hybrid DFT (HSE06) run on 2H-WSe2 (space group P63/mmc), N on Se's site next to Nb on W's site, 2H polytype, at the measured lattice, charge 0, Cs symmetry, local vibrational mode: the highest of 3 finished: harmonic wavenumber = 620 cm-1
rev-vdW-DF2//r²SCAN+rVV10 run on Re(0001) with 3.8 Cl/nm² on the terrace, etch step *ReCl4 + *Cl → ReCl5(g) (the Re is an adatom, and takes Cl from the terrace), 1.05 nm^2 surface supercell (remark: not checked against measurements) finished: reaction energy (to the adsorbed products, before desorption) = 0.40 eV
ωB97M-V//r²SCAN+rVV10 run on a-TiO2 slab with 4.1 surface OH per nm², H2O adsorbed on a full inhibitor layer of 3-hexyne (bound by hexyne + H* → C6H11*; 2.7 per nm²), simulation cell cross-section 1.46 nm² (remark: r2SCAN+rVV10 missed its lab check on layers' densities and losses; one patch of a glass that a learned potential made) finished: molecular adsorption energy (negative if bound) = -0.84 eV
DFT (PBEsol) run on polar orthorhombic (Pca21) HfO2 with Sc on 6.25% of the cation sites and compensating vacancies on 1.56% of the O sites, coherently strained (111) film, 0% biaxial, disorder represented by one Hf30Sc2O63 quasirandom cell, single ferroelectric domain, 1-axis long, 3-axis parallel to the fluorite-referenced polarization (remark: not checked against measurements) finished: elastic constant C44 = 85 GPa, elastic constant C55 = 85 GPa, elastic constant C66 = 122 GPa
hybrid DFT (HSE06) run on diamond cubic Si (space group Fd-3m), Al on Si's site next to Au on Si's site, charge +1, spin 1/2, about Cs symmetry, nucleus: Al with 3 Si at 2.42 to 2.44 Å and 1 Au at 2.56 Å, part of the defect, 3.98 Å from the atom with the most spin finished: quadrupole coupling eQVzz/h of ²⁷Al = 18.6 MHz, field-gradient asymmetry η = 0.12, net spin on the atom (in its Voronoi cell) = 0.013 electrons, net s spin on the atom (in its PAW sphere) = -0.001 electrons, net p spin on the atom (in its PAW sphere) = 0.002 electrons, net d spin on the atom (in its PAW sphere) = 0.003 electrons
r²SCAN molecular dynamics run on bare Pt(111) surface, one impact of a neutral 14.3 eV Xe atom, incidence angle 45° from the surface normal, impact parameters 1.59 and 1.69 Å to two top-layer Pt atoms, slab at 0 K (remark: one trajectory, not a mean) finished: greatest depth of the Xe (below the host's highest atom, negative above it) = -1.58 Å, closest approach of the projectile to any Pt atom = 2.09 Å, greatest recoil energy of any of the slab's Pt atoms = 2.39 eV
DD-PBE0 run on one added water molecule (whole or as two hydroxyls) in amorphous In-Ga oxide (In:Ga = 2:1), at a site beside a void where it rests at charge 0 as two hydroxyls, with O bonded to In at 2.16 Å, In at 2.20 Å, In at 2.46 Å, and O bonded to Ga at 2.07 Å, Ga at 2.09 Å, In at 2.38 Å, Fermi level at the conduction band minimum, against water vapour (remark: a learned potential made the glass; not checked against measurements, and a related check on crystals missed; without dispersion; one site in one model) finished: formation energy (charge 0) = -1.32 eV
transition-state theory on ωB97M-V//r²SCAN+rVV10 run on amorphous SiO2 with 4.1 OH per nm², reaction O-H* + MoO2Br2 → O-MoOBr2(OH)*, 1.45 nm² cell, gas at 10 Pa (remark: r2SCAN+rVV10 missed its lab check on sticking probabilities; one patch of a glass that a learned potential made; the product can fall back, so it assumes a further step that takes 1 s; the slab has a lower form; with estimated vibrations) finished: log10 of the net rate per site in s⁻¹, ignoring competing reactions (150 °C) = -12.3, log10 of the net rate per site in s⁻¹, ignoring competing reactions (250 °C) = -12.7, log10 of the net rate per site in s⁻¹, ignoring competing reactions (350 °C) = -13.0, log10 of the net rate per site in s⁻¹, ignoring competing reactions (450 °C) = -13.1
PBE0-D3(BJ) run on the gas-phase reaction Ge(NMe2)2(OiPr)2 → Ge(NMe2)2(OiPr) + OiPr (remark: not checked against measurements) finished: bond dissociation enthalpy at 298 K = 366.8 kJ/mol, reaction entropy at 298 K and 1 bar = 214 J/(mol K)
optB88-vdW//rev-vdW-DF2 run on MoH2Cp2 adsorbed on Si-terminated Mo5Si3(110) (remark: the same calculation in rev-vdW-DF2 missed its lab check) finished: adsorption energy (negative if bound) = -1.64 eV, formation energy (against Mo(s), CH4(g) and H2(g)) = 10.14 eV
HSE06 (relaxed in HSE06) run on one added water molecule (whole or as two hydroxyls) in amorphous In-Ga oxide (In:Ga = 1:5), at a site beside a void where it rests at charge 0 as two hydroxyls, with O bonded to Ga at 1.85 Å, Ga at 2.17 Å, and O bonded to Ga at 1.87 Å, Ga at 1.94 Å (remark: a learned potential made the glass; not checked against measurements, and a related check on crystals missed; one site in one model) finished: energy as two hydroxyls less that as the whole molecule = -0.11 eV
DD-RSH-CAM run on bromellite (beryllium oxide), Y_{Be} finished: distance from the Y atom to its nearest neighbour, O (charge +1) = 2.03 Å, displacement of the Y atom from the lattice site (charge +1) = 0.05 Å, distance from the Y atom to its nearest neighbour, O (charge 0) = 2.06 Å, displacement of the Y atom from the lattice site (charge 0) = 0.16 Å, distance from the Y atom to its nearest neighbour, O (charge -1) = 2.03 Å, displacement of the Y atom from the lattice site (charge -1) = 0.42 Å
ωB97M-V//ωB97X-D3(BJ) run on gas-phase cleavage of Ge(SiCl3)Cl3⁺ into GeCl3 and SiCl3 with charge retention on SiCl3 (remark: not checked against measurements) finished: dissociation energy at 0 K = 0.72 eV
DFT (r2SCAN) run on reduced-density amorphous InGaZnO4 (ρ = 4.75 g cm⁻³), O atom (bonded to 2 Ga and 1 Zn; 2.40 Å from the defect) at interstitial H (charge +1; as a hydroxyl; nearest metals Ga at 2.5 Å, In at 2.8 Å, In at 2.9 Å, In at 3.0 Å and In at 3.0 Å) (remark: such values missed their lab check; a learned potential made the glass; includes a lasting rearrangement of the glass) finished: quadrupole coupling C_Q of ¹⁷O = 5.30 MHz, field-gradient asymmetry η = 0.54
r²SCAN+rVV10 run on single Ir_ad on clean Al2O3(0001) (α phase) finished: distance to the nearest O atom (at the easiest hop's saddle) = 2.32 Å, height above the clean surface's outermost atom (at the easiest hop's saddle) = 1.88 Å, Bader charge (at the easiest hop's saddle) = -0.14 e, magnitude of its Hirshfeld spin moment (at the easiest hop's saddle) = 2.72 μB
DFT (r2SCAN) run on amorphous indium gallium zinc oxide with an atomic ratio of In:Ga:Zn = 5:1:6, Zn atom (bonded to 3 O and 1 H; to 4 O without the defect; 1.68 Å from the defect) at an O vacancy holding two H (charge +2; as one H on metal and a hydroxyl; the missing O was bonded to 1 In, 1 Ga and 1 Zn; nearest metals Zn at 1.7 Å, Ga at 2.0 Å, In at 2.8 Å, Zn at 3.3 Å and Zn at 3.3 Å) (remark: not checked against measurements; a learned potential made the glass; without the cell's charged background, about 0.2 eV higher per unit of positive charge; with the core hole its sign may differ) finished: initial-state Zn 1s binding-energy shift (relative to its element's mean in the defect-free film) = 0.97 eV, initial-state Zn 1s binding-energy shift (relative to the same atom without the defect) = 1.01 eV
optB88-vdW//rev-vdW-DF2 run on loss of one Br atom from adsorbed SiBr3CH3 to the surface, forming SiBr2CH3* and Br*, on Si-terminated MoSi2(112) in the tetragonal phase (remark: the same calculation in rev-vdW-DF2 missed its lab check) finished: activation barrier from the adsorbed reactant = 0.57 eV, energy of the transition state relative to the gas-phase reactant = -0.08 eV
LDA on r²SCAN+rVV10 geometries run on isolated HfO2(110) slab of 3 cation layers cleaved from the bulk polar orthorhombic Pmn21 phase, indices defined for lattice constants 3.4, 5.1, 3.8 Å, nothing adsorbed (remark: not checked against measurements) finished: surface energy (mean of both faces) = 1.58 J/m2, energy relative to the bulk monoclinic (P21/c) phase = 866.5 meV per cation, energy of the crystal that it was cut from relative to the bulk monoclinic (P21/c) phase = 101.0 meV per cation, magnitude of the difference between its faces' vacuum levels = 0.00 eV
scalar-relativistic PBE0 run on an isolated pair of neutral Ti and Br atoms, lowest electronic state found, classical scattering by the repulsive part of the potential, by centre-of-mass energy (remark: not checked against measurements) finished: momentum-transfer cross section (at 100 eV) = 4.03 Å², momentum-transfer cross section (at 300 eV) = 2.43 Å², momentum-transfer cross section (at 1000 eV) = 1.21 Å², momentum-transfer cross section (at 3000 eV) = 0.595 Å²
LAK + Boltzmann transport with a constant relaxation time run on NbRhP (space group Pnma), r2SCAN structure, axes b < a < c (remark: the same calculation in r2SCAN missed its lab check on Hall coefficients for a constant mean free path; a component's sign depends on the scattering that is assumed) finished: ordinary weak-field Hall coefficient at 295 K (negative if electron-like) (field along a) = 0.251 ×10⁻¹⁰ m³/C, ordinary weak-field Hall coefficient at 295 K (negative if electron-like) (field along b) = -3.50 ×10⁻¹⁰ m³/C, ordinary weak-field Hall coefficient at 295 K (negative if electron-like) (field along c) = 0.319 ×10⁻¹⁰ m³/C, ordinary weak-field Hall coefficient at 295 K (negative if electron-like) (averaged over directions) = -0.975 ×10⁻¹⁰ m³/C
hybrid DFT (HSE06) run on an interstitial N2 molecule in amorphous In-Ga-Zn oxide (In:Ga:Zn = 2:1:2), at a site beside a void where it rests at charge 0 as an N2 molecule, with N bonded to Zn at 2.34 Å, and N bonded to no metal, Fermi level at the conduction band minimum, against N2 gas (remark: a learned potential made the glass; not checked against measurements; without dispersion; one site in one model) finished: formation energy (charge 0) = 1.68 eV
ωB97M-V//ωB97X-D3(BJ) run on dissociative electron ionisation of an isolated CF3CH2OH molecule giving neutral OCH2CF3, H⁺ and 2 outgoing electrons, parent molecule: 2,2,2-trifluoroethanol finished: thermochemical threshold energy at 0 K = 17.92 eV
HSE06 on r²SCAN geometries run on amorphous In2O3, In atom (bonded to 5 O; to 6 O without the defect; 2.66 Å from the defect) at an O vacancy (charge +2; the missing O was bonded to 4 In; nearest metals In at 2.2 Å, In at 2.3 Å, In at 2.3 Å, In at 2.7 Å and In at 3.6 Å) (remark: such values missed their lab check, which had only other elements; a learned potential made the glass; includes a lasting rearrangement of the glass) finished: quadrupole coupling C_Q of ¹¹⁵In = 368 MHz
rev-vdW-DF2//r²SCAN+rVV10 run on initially clean diamond(100)-(2×1) with symmetric dimers after adsorption of 19.8 F atoms per nm², removal of one surface atom as CF4(g), 1.01 nm^2 surface supercell (remark: not checked against measurements; a rebuilt layer, which a real surface needn't reach; an upper bound; its electronic state is in doubt; r2SCAN+rVV10's magnetism here may be an artefact; this coverage is unstable against its neighbours, or a lower structure was missed) finished: removal energy (at the easiest site found, with any ligands taken from the surface) = -0.82 eV
PBE0-D3(BJ)//ωB97X-D3(BJ) run on dissociative electron capture by NbO2(OH) in the gas phase giving NbO2 + OH⁻ (remark: not checked against measurements) finished: thermochemical threshold energy at 0 K = 3.23 eV
r²SCAN+rVV10 run on Al/F co-substituted polar orthorhombic HfO2, Al at 6.25% of the cation sublattice and F at 3.12% of the anion sublattice, stress-free, Hf30Al2O62F2 SQS supercell, one configuration finished: effective coordination number of F = 2.3, mean bond length of F = 2.137 Å
HSE06 on r²SCAN geometries run on amorphous ternary oxide containing gallium and zinc in a mole ratio of 1 to 5, O atom (bonded to 1 Ga and 3 Zn; 2.91 Å from the defect) at an O vacancy holding one H (charge +1; as H on metal; the missing O was bonded to 2 Ga and 1 Zn; nearest metals Ga at 1.7 Å, Zn at 1.8 Å, Ga at 3.0 Å, Zn at 3.5 Å and Zn at 3.5 Å) (remark: such values missed their lab check; a learned potential made the glass; includes a lasting rearrangement of the glass) finished: quadrupole coupling C_Q of ¹⁷O = 2.15 MHz
hybrid DFT (HSE06) run on wurtzite aluminum nitride (space group No. 186), O_{i}, most favourable atomic arrangement for each defect charge (remark: the same atoms are lower as another defect; not checked against measurements) finished: change in formation energy at a hydrostatic volume change of -1.5% (charge +1, Fermi level at the valence band top) = 214 meV, change in formation energy at a hydrostatic volume change of +1.5% (charge +1, Fermi level at the valence band top) = -207 meV, change in formation energy at -2% biaxial strain in the (001) plane (charge +1, Fermi level at the valence band top) = 275 meV, change in formation energy at +2% biaxial strain in the (001) plane (charge +1, Fermi level at the valence band top) = -279 meV, change in formation energy at -1% strain under uniaxial stress along [100] in the most favourable orientation (charge +1, Fermi level at the valence band top) = -2 meV, change in formation energy at +1% strain under uniaxial stress along [100] in the most favourable orientation (charge +1, Fermi level at the valence band top) = -72 meV
rev-vdW-DF2 run on MoF6 on the bare ruthenium (0001) surface, molecularly adsorbed at 0.99 per nm² (remark: the same calculation in r2SCAN+rVV10 missed its lab check; at best metastable, as a reacted form is lower in r2SCAN+rVV10) finished: adsorption energy (negative if bound) = -1.58 eV
r²SCAN+rVV10 + harmonic transition-state theory on rescaled rev-vdW-DF2 geometries and vibrations run on outward diffusion of N at the Rh(100) surface, 1.7 N atoms/nm², from its most stable site 2.15 to 4.3 Å deep to that up to 2.15 Å deep finished: log10 of the rate constant in s⁻¹ (200 °C) = -2.1, log10 of the rate constant in s⁻¹ (300 °C) = 0.5, log10 of the rate constant in s⁻¹ (400 °C) = 2.3
HSE06 on r²SCAN+rVV10 geometries run on polar orthorhombic (Pca21) Hf0.5Zr0.5O2 with Gd on 3.12% of the cation sites and Ta on 3.12% of the cation sites, stress-free, one quasi-random Hf15Zr15GdTaO64 cell, uniform polarization reversal with the polar and spacer layers swapping roles (remark: not checked against measurements; may be too low, as this method's own top may lie elsewhere; another path to the same state is lower) finished: switching barrier = 41.7 meV per formula unit
CCSD(T)//PBE0-D3(BJ) run on gas-phase reaction [Zn(NH2)2]2 → 2 Zn(NH2)2 (remark: not checked against measurements) finished: dissociation enthalpy at 298 K = 151.0 kJ/mol